Calculated properties

isolated system of one neutral silicon atom and one neutral sulfur atom, lowest potential curve found, separated-atom asymptote set to zero; scalar-relativistic ωB97M-V (remark: not checked against measurements); interatomic potential energy U(r) at r = 0.9 Å: 90.20 eV; interatomic potential energy U(r) at r = 1 Å: 60.37 eV; interatomic potential energy U(r) at r = 1.1 Å: 38.77 eV; interatomic potential energy U(r) at r = 1.2 Å: 22.92 eV; interatomic potential energy U(r) at r = 1.3 Å: 11.74 eV; interatomic potential energy U(r) at r = 1.4 Å: 4.229 eV
InGaZnO4 (P2/m), Al on Ga's site next to interstitial O, Ga and Zn ordered in rows, charge +1, spin 1/2, about Cs symmetry, nucleus: In with 6 O at 2.16 to 2.24 Å, 4.62 Å from the atom with the most spin; DD-PBE0 on HSE06 geometries (remark: the isotropic part lacks core polarization); A_iso(¹¹⁵In): -10.3 MHz; b(¹¹⁵In) (A∥ = a + 2b): 0.20 MHz
gas-phase addition of N2H4 to RuO4 to form RuO3(NH2NH)(OH); r²SCAN-D4//ωB97X-D3(BJ) (remark: not checked against measurements; a species has a lower, rearranged form); ΔrH(298 K): -14.0 kJ/mol
isolated system of one neutral tellurium atom and one neutral tungsten atom, lowest electronic state found, unrestricted calculation; scalar-relativistic PBE0 (remark: unlike r2SCAN's); Nα − Nβ at R = 0.45 Å: 2; Nα − Nβ at R = 1.6 Å: 2; Nα − Nβ at R = 1.8 Å: 2; Nα − Nβ at R = 2 Å: 2
p(2×2) asymmetric-dimer reconstruction of clean Si(100), surface Si atom (bonded to 3 Si, and to Sn of the adsorbate; 0.3 Å below the adsorbate-free surface's top heavy atom) beside reacted SnCl4 (split into Cl2Sn (on Si) and 2 × Cl (on Si)), adsorbate coverage of 0.85 per nm²; PBEsol ΔSCF on r²SCAN+rVV10 geometries (remark: its lab check passed, but had no case like this; other products may be lower); silicon 2p3/2 ionisation energy referred to the adsorbate-free surface's vacuum level after calibration against a single measured line: 104.47 eV; XPS chemical shift of Si 2p3/2 from the substrate component: 0.13 eV
dissociation of adsorbed CH2CNC into adsorbed CHCNC and H on Ru(10-15); RPBE//rev-vdW-DF2; activation energy (Ea) relative to the adsorbed reactant state: 1.02 eV
gas-phase dissociative electron attachment e⁻ + In(NMe2) → In + NMe2⁻; ωB97M-V//ωB97X-D3(BJ) (remark: not checked against measurements); 0 K thermochemical threshold energy: 1.95 eV
bare Ru(0001) versus amorphous Si3N4 with 4.3 NH2 and 4.3 NH per nm², initial uptake of tricarbonyl(2,3-dimethylbutadiene)ruthenium after the inhibitor acetylacetone (enol) (100 Pa; a layer with a one-molecule gap in each cell wherever it stays), precursor pressure at the surface 10 Pa; transition-state theory on r²SCAN+rVV10 (no better than guessing on published processes) (remark: this method missed its lab check on sticking probabilities; first steps on ideal surfaces, not a film's selectivity; one patch of a glass that a learned potential made; the slab has a lower form; this approach missed its lab check on selectivity; uptake on Ru(0001) may be too high); log10 of the Ru(0001)/Si3N4 uptake rate ratio at 150 °C: 17.0; log10 of the Ru(0001)/Si3N4 uptake rate ratio at 250 °C: 14.6; log10 of the Ru(0001)/Si3N4 uptake rate ratio at 350 °C: 12.9
process TaHCl(g) + e⁻ → TaCl(g) + H⁺(g) + 2e⁻; PBE0-D3(BJ)//ωB97X-D3(BJ) (remark: not checked against measurements; includes a large, rough spin-orbit shift; a ground state's spin is unsure); 0 K thermochemical threshold energy: 16.65 eV
α-quartz silica (P3221), carbon interstitial defect, charge 0, C1 symmetry, local vibrational mode: the highest of 2, mainly a stretch of O-C; DFT (r2SCAN) (remark: its lab check passed, but had no case like this); harmonic vibrational frequency: 1652 1/cm; harmonic frequency with ¹³C substituted for ¹²C at the defect C atom: 1616 1/cm; ¹⁸O-labelled mode wavenumber in the harmonic approximation (label replacing one ¹⁶O at 1.23 Å from the C of the defect): 1612 1/cm
the reaction TaI5* + SiI3* → TaI4* + SiI4* on Si-terminated TaSi2(10-12); harmonic transition-state theory on r²SCAN+rVV10//rev-vdW-DF2 (remark: the same calculation in rev-vdW-DF2 missed its lab check on barriers; close to its periodic image, so may depend on the cell's size; a lower path, on which other bonds change too, may exist; the barrier may be far too high, as the path may not begin at the reactant's lowest pose; further bonds break past the saddle); log10 of the forward rate coefficient in s⁻¹ per surface site at 200 °C, for unit coverages of the reactants: 3.7; log10 of the forward rate coefficient in s⁻¹ per surface site at 300 °C, for unit coverages of the reactants: 5.3; log10 of the forward rate coefficient in s⁻¹ per surface site at 400 °C, for unit coverages of the reactants: 6.4; log10 of the reverse rate constant in s⁻¹ at 300 °C, per site at unit coverages: 7.5
an isolated pair of neutral Sc and Au atoms, lowest electronic state found, classical scattering by the repulsive part of the potential, by centre-of-mass energy; scalar-relativistic PBE0 (remark: not checked against measurements); σMT(E = 100 eV): 4.34 Å²; σMT(E = 300 eV): 2.76 Å²; σMT(E = 1000 eV): 1.56 Å²; σMT(E = 3000 eV): 0.828 Å²